Simulation summary

* Ru(0001), with a full layer of H in fcc hollows, N atom (in C9H24NO3Si, which has no bond to the surface; bonded to 3 H and C; donating an H bond to O) of reacted (3-aminopropyl)triethoxysilane (turned into C9H24NO3Si (with H from the slab, with no bond to the surface)), coverage 0.63 per nm²: r²SCAN on r²SCAN+rVV10 geometries (remark: other products may be lower) N Bader charge (ground state) -1.25 e
* NH3 adsorbate on the clean (110) face of rutile-structured TiO2, non-dissociative adsorption, θ = 0.87 nm⁻²: ωB97M-V//r²SCAN+rVV10 (remark: depends on the slab's thickness) E_ad (negative values indicate attraction to the surface) -1.43 eV